Task: estimate the detailed balance with unit sticking on optB88-vdW//rev-vdW-DF2 result for Mo(111) with adsorbed CH3CH2CH3 (remark: the same calculation in rev-vdW-DF2 missed its lab check on binding energies).
Answer: log₁₀ of the desorption rate coefficient in s⁻¹ at 200 °C 11.0, log₁₀ of the desorption rate coefficient in s⁻¹ at 300 °C 11.7 and log₁₀ of the desorption rate coefficient in s⁻¹ at 400 °C 12.2

Task: estimate the detailed balance with unit sticking on rev-vdW-DF2 result for Ru(10-15) with adsorbed CH3CH2NHCH3 (remark: this method missed its lab check on binding energies).
Answer: log₁₀ of the desorption rate coefficient in s⁻¹ at 200 °C -0.9, log₁₀ of the desorption rate coefficient in s⁻¹ at 300 °C 2.3 and log₁₀ of the desorption rate coefficient in s⁻¹ at 400 °C 4.4